Computed values

HSE06 at r²SCAN's lattice run on zinc-blende GaSb (F-43m), interstitial H, charge +1, C3v symmetry finished: H-Sb bond distance at the defect in the 64-site cell with one k-point = 1.758 Å